{"formula": "antiferroelectric NaCN", "sg": "Pmmn", "case": "electrons", "xc": "HSE06 with spin–orbit coupling", "Seebeck coefficient α for a doping density of 1e+18/cm³ at 600 K [uV/K]": -797, "Seebeck coefficient α for a doping density of 1e+19/cm³ at 600 K [uV/K]": -599, "Seebeck coefficient α for a doping density of 1e+20/cm³ at 600 K [uV/K]": -401, "Seebeck coefficient α for a doping density of 1e+21/cm³ at 600 K [uV/K]": -203}
{"formula": "AgCrTeO6", "sg": "Cc", "case": "temp. 600 K", "xc": "DFT-r2SCAN", "heat-carrier mean free path (median) [nm]": 13, "median group velocity of heat-carrying phonons [km/s]": 2.7, "τ_median of heat-conducting phonons [ps]": 4.6}